DFT results

compound, symmetry, system, functional, calculated E_gap [eV], measured
CsCl-type CsAu, Pm-3m, at 4 GPa, HSE06@PBE, 0.8, "CsAu (CsCl type, Pm-3m) at ambient pressure: optical gap 2.6 eV (298 K)"
TaSnSe4, -, "2D sheet, +2% biaxial strain in its plane", DFT-PBE, 0.0, -
NaCrSe2, R-3m, +1.5% uniaxial strain along [1-100], DFT-r2SCAN, 1.0, -
MgZnO2, P4/mmm, -, GW (G₀W₀@PBE), 3.6, "Mg0.5Zn0.5O (alloy): band gap 4.5 eV (film, metastable solid solution)"
HfPtSe10, -, "2D sheet, on the lattice of HfZrSe10", DFT-PBE, 0.0, -
HfWO5, Pmn21, -, PBE0@PBE, 3.3, -
Pb3MgSnS5, I4mm, on the lattice of Pb3CdSnS5, DFT-PBEsol, 0.4, -
Zr3TiO8, I-42m, "+2% biaxial strain in the (001) plane, other dimensions held", DFT-PBE, 3.3, -
NaPSeTe, R3m, -, HSE06@PBE, 1.2, -
TiS, Cmcm, -, revPBE, 0.0, -
HfSiO4, Cmmm, at 4.5 GPa, PBE0@PBE, 4.5, HfSiO4 (amorphous) at ambient pressure: band gap 6.0 eV
V3S4, C2/m, spins ferromagnetic, DFT-PBE, 0.0, -